Calculated properties

trigonal Pb<sub>3</sub>Sn<sub>3</sub>Si<sub>2</sub> (P3m1) by PBEsol+SOC (remark: doubtful: it includes the strain energy of another functional's geometry) -> formation energy per atom 0.3 eV atom⁻¹
corundum-type V<sub>2</sub>O<sub>3</sub> by r2SCAN+rVV10 (remark: doubtful: it includes the strain energy of another functional's geometry) -> formation energy per atom -2.7 eV atom⁻¹ [measured: formation enthalpy = -296 kcal/mol, or -2.57 eV/atom (298 K)]
monoclinic LiO<sub>3</sub>Cl (P2<sub>1</sub>/m) by PBEsol+D3 (remark: doubtful: it relaxed to a cell whose proportions differ from the given one's by over 8%) -> formation energy per atom -0.9 eV atom⁻¹ [measured: LiO3Cl (phase not stated): formation enthalpy = -88.2 kcal/mol (298 K)]
Ti3CN2 (P-3m1) by MACE-MPA-0 (machine-learned potential) -> formation energy per atom -1.5 eV atom⁻¹